With DFT-PBEsol, we obtain for AuCuSb [Pmm2, No. 25] ((001) biaxial strain, ε∥ = -1.5%, ε⊥ = 0) a density of states within about 0.2 eV of the Fermi energy of 0.359 states/eV per atom, an elastic strain energy of 5.609 meV/atom and a half-trace of the in-plane stress tensor (compression negative) of -3.371 GPa.
With RPBE, we obtain for NaTiSSe [Pmm2, No. 25] (+3% (001) biaxial strain) a density of states within about 0.2 eV of the Fermi energy of 0.605 states/eV per atom, a near-EF spin polarization of 96.40 % and a largest local spin magnetic moment μ_spin of 0.854 μ_B.
With DFT-PBE, we obtain for Hf2TiN3 [P-3m1, No. 164] (+4.5% (0001) biaxial strain) a density of states within about 0.2 eV of the Fermi energy of 0.374 states/eV per atom, an elastic strain energy of 61.48 meV/atom and a half-trace of the in-plane stress tensor (compression negative) of 19.08 GPa.
With DFT-PBEsol, we obtain for Li2VSe2 [Fmm2, No. 42] (+1% (001) biaxial strain) a density of states within about 0.2 eV of the Fermi energy of 0.533 states/eV per atom, a near-EF spin polarization of 91.62 %, a largest local spin magnetic moment μ_spin of 2.410 μ_B, an elastic strain energy of 0.742 meV/atom and a half-trace of the in-plane stress tensor (compression negative) of 0.673 GPa.
Calculations on NiSiF6 [P4/mmm, No. 123] with rev-vdW-DF2 yield a density of states within about 0.2 eV of the Fermi energy of 0.322 states/eV per atom, a near-EF spin polarization of -69.43 % and a largest local spin magnetic moment μ_spin of 1.063 μ_B.
With PW91, we obtain for hexagonal V2N a density of states within about 0.2 eV of the Fermi energy of 0.541 states/eV per atom.
Calculations on YCuNi4 [Cmmm] with DFT-PBE yield a density of states within about 0.2 eV of the Fermi energy of 0.922 states/eV per atom.
With PBE+D3(BJ), we obtain for WVS4 [P-6m2, No. 187] a density of states within about 0.2 eV of the Fermi energy of 0.316 states/eV per atom, a near-EF spin polarization of -36.16 % and a largest local spin magnetic moment μ_spin of 0.593 μ_B.
Calculations on a 2D form of MoReTe4 (uniaxially strained by +1.6% along a shortest lattice vector) with DFT (LDA) yield a density of states within about 0.2 eV of the Fermi energy of 0.369 states/eV per atom.
Calculations on SrTiO2 [R3m, No. 160] (same cell size and shape as SrZrO2) with DFT-PBEsol yield a density of states within about 0.2 eV of the Fermi energy of 0.695 states/eV per atom and a ⟨vF⟩ of 1.676 10⁵ m/s.
With DFT-PBE, we obtain for GaAlNSb [P-6m2, No. 187] (remark: doubtful) a density of states within about 0.2 eV of the Fermi energy of 0.219 states/eV per atom.
Calculations on CrSbI [P-6m2, No. 187] (same cell size and shape as WSbI) with rev-vdW-DF2 yield a density of states within about 0.2 eV of the Fermi energy of 0.895 states/eV per atom, a near-EF spin polarization of -14.33 % and a largest local spin magnetic moment μ_spin of 2.873 μ_B.
Calculations on PtPdSi [P3m1] with DFT-PBE yield a density of states within about 0.2 eV of the Fermi energy of 0.284 states/eV per atom.
Calculations on Sn2SiGe3 [Imm2, No. 44] (-0.5% (001) biaxial strain) with DFT-PBEsol yield a density of states within about 0.2 eV of the Fermi energy of 0.058 states/eV per atom, an elastic strain energy of 0.474 meV/atom and a half-trace of the in-plane stress tensor (compression negative) of -0.507 GPa.
Calculations on SnGe [P63/mmc] (at 4 GPa) with DFT-PBEsol yield a density of states within about 0.2 eV of the Fermi energy of 0.505 states/eV per atom and an enthalpy with the I-4m2 phase taken as zero of 57.02 meV/atom.
With revTPSS, we obtain for Nb4AsP3 [C2, No. 5] (+2.4% (001) biaxial strain) a density of states within about 0.2 eV of the Fermi energy of 0.149 states/eV per atom.
Calculations on CoCu2 [I4/mmm, No. 139] with DFT-r2SCAN yield a density of states within about 0.2 eV of the Fermi energy of 0.623 states/eV per atom, a ⟨vF⟩ of 4.258 10⁵ m/s, a near-EF spin polarization of -56.41 % and a largest local spin magnetic moment μ_spin of 1.855 μ_B.
Calculations on TiTaNbC3 [P3m1, No. 156] with DFT (LDA) yield a density of states within about 0.2 eV of the Fermi energy of 0.309 states/eV per atom.
With AM05, we obtain for cubic Laves phase SrPd2 a density of states within about 0.2 eV of the Fermi energy of 0.441 states/eV per atom, a Hill shear modulus of 38.73 GPa, a Young's modulus (Voigt–Reuss–Hill average) of 102.5 GPa, an elastic constant C11 of 134.6 GPa, an elastic constant C12 of 78.09 GPa and an elastic constant C44 of 47.86 GPa.
With DFT-r2SCAN, we obtain for Ga3AlN2P2 [Cm, No. 8] (uniaxial strain ∥ [010]: -2.4%) a density of states within about 0.2 eV of the Fermi energy of 0.034 states/eV per atom, an elastic strain energy of 5.973 meV/atom and a uniaxial normal stress (compression negative) of -5.179 GPa.
With DFT-PBE, we obtain for Fe6ZnSi [P2/m] (-1.6% uniaxial strain along [100]) a density of states within about 0.2 eV of the Fermi energy of 0.636 states/eV per atom, a near-EF spin polarization of -1.66 %, a largest local spin magnetic moment μ_spin of 2.465 μ_B, an elastic strain energy of 2.965 meV/atom and a uniaxial normal stress (compression negative) of -4.926 GPa.
Calculations on MoP [P-6m2, No. 187] ((0001) biaxial strain, ε∥ = -3%, ε⊥ = 0) with DFT-r2SCAN yield a density of states within about 0.2 eV of the Fermi energy of 0.312 states/eV per atom and a ⟨vF⟩ of 7.385 10⁵ m/s.
Calculations on NdS [Fm-3m, No. 225] (ε = +2.4% along [001], all other strain components zero) with SCAN yield a density of states within about 0.2 eV of the Fermi energy of 1.243 states/eV per atom, a ⟨vF⟩ of 2.274 10⁵ m/s, a near-EF spin polarization of 75.34 % and a largest local spin magnetic moment μ_spin of 2.945 μ_B.
Calculations on Mn2PF [R-3m, No. 166] (same cell size and shape as Ni2PF) with DFT-PBEsol yield a density of states within about 0.2 eV of the Fermi energy of 0.892 states/eV per atom, a ⟨vF⟩ of 1.983 10⁵ m/s, a near-EF spin polarization of -40.29 % and a largest local spin magnetic moment μ_spin of 2.589 μ_B.